formula, symmetry, case, functional, full width at half maximum of the emission band at room temperature for hole capture at charge 0 [eV]
Ba₂Ho(BO₃)₂Cl, "P2₁/m, No. 11", Cl vacancy defect, r2SCAN with HSE06 band edges, 0.56